{"compound": "MgCdZn₄Se₆", "space_group": "P3m1", "method": "HLE17", "harmonic mean of the directional hole effective masses [m0]": 0.619}
{"compound": "C₇H₁₆F₃NO₃S", "space_group": "P1̄", "system": "under 2 GPa", "method": "r2SCAN+rVV10", "remark": "doubtful", "harmonic mean of the directional hole effective masses [m0]": 7.655}
{"compound": "Na₃CrI₆", "space_group": "P3̄1c", "method": "GGA-PBEsol", "remark": "doubtful", "harmonic mean of the directional hole effective masses [m0]": 2.402}
{"compound": "TiSi₃O₈", "space_group": "P2/m", "system": "(001) plane strained biaxially by +1.5%, remaining dimensions unchanged", "method": "revTPSS", "harmonic mean of the directional hole effective masses [m0]": 1.532, "elastic strain energy [meV/atom]": 7.056, "average of the two in-plane principal stresses (tension taken as positive) [GPa]": 9.479}
{"compound": "Tl₂NbO₃F", "space_group": "I4mm", "system": "-1% strain applied along the [100] axis", "method": "GGA-PBEsol", "remark": "doubtful", "harmonic mean of the directional hole effective masses [m0]": 0.854}
{"compound": "Ba₃Y₂MoO₉", "space_group": "P3̄m1", "method": "r²SCAN", "harmonic mean of the directional hole effective masses [m0]": 1.289}
{"compound": "MgCd₃Se₂Te₂", "space_group": "Cmm2", "method": "TASK", "harmonic mean of the directional hole effective masses [m0]": 0.396, "median energy of optical transitions [eV]": 6.316}
{"compound": "thallium lead trichloride (TlPbCl₃)", "space_group": "Pnma", "system": "lattice fixed to that of TlPbBr₃", "method": "r²SCAN", "remark": "doubtful: a control may not isolate what it is meant to, or may not be quite as described", "harmonic mean of the directional hole effective masses [m0]": 1.155}
{"compound": "O3-NaCoO2", "space_group": "R-3m", "system": "+1% uniaxial strain along [1-100]", "method": "WC", "remark": "doubtful", "harmonic mean of the directional hole effective masses [m0]": 4.517}
{"compound": "Mg₆Te₅Se", "space_group": "C2/m", "method": "TASK", "remark": "doubtful", "harmonic mean of the directional hole effective masses [m0]": 0.392}
{"compound": "Li₃NbS₂Se₂", "space_group": "Cmm2", "system": "(100) in-plane biaxial strain of +0.8%", "method": "r²SCAN", "remark": "doubtful", "harmonic mean of the directional hole effective masses [m0]": 1.894}
{"compound": "Cs2UO2Cl4", "space_group": "C2/m", "system": "+1.5% biaxial strain in the (001) plane", "method": "r2SCAN+D4", "remark": "doubtful", "harmonic mean of the directional hole effective masses [m0]": 5.890}
{"compound": "CuBGeS₄", "space_group": "I4̄", "method": "WC", "remark": "doubtful", "harmonic mean of the directional hole effective masses [m0]": 0.476}
{"compound": "Ga4Al2P3As3", "space_group": "Pm", "system": "+3.6% uniaxial strain along [100], other dimensions held", "method": "GGA-PBEsol", "harmonic mean of the directional hole effective masses [m0]": 0.153, "elastic strain energy [meV/atom]": 11.88, "applied uniaxial stress (σ > 0 for tension) [GPa]": 4.918}
{"compound": "PbZnTe₂", "space_group": "R3m", "system": "(0001) in-plane biaxial strain of +1%", "method": "DFT-LDA", "harmonic mean of the directional hole effective masses [m0]": 0.283, "elastic strain energy [meV/atom]": 1.029, "average of the two in-plane principal stresses (tension taken as positive) [GPa]": 0.484}
{"compound": "C3H9ClPb", "space_group": "P21/m", "system": "at 4 GPa", "method": "r2SCAN+D3(BJ)", "remark": "doubtful", "harmonic mean of the directional hole effective masses [m0]": 1.982}
{"compound": "YAlCl6", "space_group": "C2", "method": "rev-vdW-DF2", "remark": "doubtful", "harmonic mean of the directional hole effective masses [m0]": 1.831}
{"compound": "CsYHgSe₃", "space_group": "Cmcm", "system": "-0.75% strain applied along the [010] axis", "method": "r²SCAN", "harmonic mean of the directional hole effective masses [m0]": 0.493, "elastic strain energy [meV/atom]": 0.200, "applied uniaxial stress (σ > 0 for tension) [GPa]": -0.221}
{"compound": "AlGaN₂", "space_group": "P3m1", "system": "-2.4% strain applied along the [112̄0] axis", "method": "r²SCAN", "harmonic mean of the directional hole effective masses [m0]": 0.629, "elastic strain energy [meV/atom]": 6.649, "applied uniaxial stress (σ > 0 for tension) [GPa]": -8.077}
{"compound": "zinc-blende beryllium telluride", "system": "-2.4% strain applied along the [110] axis", "method": "DFT-LDA", "harmonic mean of the directional hole effective masses [m0]": 0.270, "elastic strain energy [meV/atom]": 4.650, "applied uniaxial stress (σ > 0 for tension) [GPa]": -2.838}
{"compound": "Rb2CdGeSe4", "space_group": "C2", "method": "GGA-PBEsol", "remark": "doubtful", "harmonic mean of the directional hole effective masses [m0]": 0.969}
{"compound": "Li₂Al₂Se₃Te", "space_group": "Pm", "method": "r2SCAN+D3(BJ)", "harmonic mean of the directional hole effective masses [m0]": 0.480}
{"compound": "NaIBr", "space_group": "Cm", "method": "HSE", "remark": "doubtful", "harmonic mean of the directional hole effective masses [m0]": 0.262}
{"compound": "Au₂InAlSSe₃", "space_group": "P1", "method": "GGA-PBEsol", "harmonic mean of the directional hole effective masses [m0]": 0.414, "median energy of optical transitions [eV]": 4.117}
{"compound": "K₂HgTiSe₄", "space_group": "I4̄2m", "method": "HLE16", "harmonic mean of the directional hole effective masses [m0]": 2.042}
{"compound": "HfSiO4", "space_group": "I41/amd", "system": "+1% uniaxial strain along [001]", "method": "GGA-PBEsol", "remark": "doubtful: two programs disagree under PBEsol", "harmonic mean of the directional hole effective masses [m0]": 2.275}
{"compound": "PdPtSn2S6", "space_group": "Cm", "method": "rev-vdW-DF2", "harmonic mean of the directional hole effective masses [m0]": 1.234}
{"compound": "CsScTe2", "space_group": "P63/mmc", "system": "on the lattice of RbScTe2", "method": "DFT-LDA", "harmonic mean of the directional hole effective masses [m0]": 0.320}
{"compound": "Li₃La₃Pd₂PtSi₃", "space_group": "Imm2", "system": "lattice fixed to that of Li₃Sc₃Pd₂PtSi₃", "method": "GGA-PBEsol", "remark": "doubtful: the gap is so narrow that the bands may be inverted", "harmonic mean of the directional hole effective masses [m0]": 0.439}
{"compound": "iodine pentafluoride (IF₅)", "space_group": "Cmc2₁", "method": "rev-vdW-DF2", "remark": "doubtful: two programs disagree under rev-vdW-DF2", "harmonic mean of the directional hole effective masses [m0]": 1.600}
{"compound": "LiBiO₂", "space_group": "P6₃/mmc", "method": "TASK", "harmonic mean of the directional hole effective masses [m0]": 1.647}
{"compound": "La₄PdO₇", "space_group": "C2/m", "system": "-4.5% strain applied along the [100] axis", "method": "r²SCAN", "harmonic mean of the directional hole effective masses [m0]": 2.109, "elastic strain energy [meV/atom]": 17.39, "applied uniaxial stress (σ > 0 for tension) [GPa]": -7.893}